DFT results

## Si: silicon with 1 N and 2 O added, and 2 Si removed, in charge state −1, structure 30a18e
DFT-r2SCAN results
net change in energy since the start: -0.51 eV